First-principles data

optB88-vdW//rev-vdW-DF2 run on SiH4* on N(CH3)2-precovered Mo(110), 4.5 N(CH3)2 nm⁻², 1.12 nm² surface supercell (remark: the same calculation in rev-vdW-DF2 missed its lab check on clean surfaces; the layer rearranges into a higher form than its reference, and a lower one may exist; an adsorbed state may be short-lived; it may split as it lands) finished: adsorption energy E_ads (negative = bound) = -0.86 eV, weakening of adsorption relative to the clean surface (positive if weaker) = 1.40 eV
transition-state theory on r2SCAN+rVV10 run on CH3-terminated a-SiO2 (a proxy for SiOCH, with Si-CH3 and OH coverages of 2.8 and 1.4 nm⁻², respectively) holding the species formed in O-H* + MoOF4 → O-MoOF3* + HF, H2 adsorbed, 10 Pa gas pressure, 1.45 nm² cell (remark: not checked against measurements; one patch of a glass that a learned potential made; the reference surface relaxed to a lower form; the slab may have a lower form) finished: lg θ_eq for molecular adsorption at 250 °C, with no reactions considered = -8.5